First-principles data

formula, case, functional, remark, C_Q(¹¹⁵In) [MHz], η (EFG)
amorphous oxide with a metal composition of In:Ga:Zn = 10:1:1, "In atom (neighbours O at 2.08, 2.14, 2.24 and 2.28 Å; H at 1.87 Å; nearest metal In at 3.12 Å; 1.87 Å from the defect) at an O vacancy holding one H (charge +1; as H on metal; the missing O was bonded to 3 In and 1 Zn; nearest metals In at 2.2 Å, In at 2.3 Å, Zn at 2.7 Å, In at 2.7 Å and Zn at 3.6 Å)", HSE06 on r2SCAN geometries, "such values missed their lab check, which had only other elements; a learned potential made the glass", 145, 0.59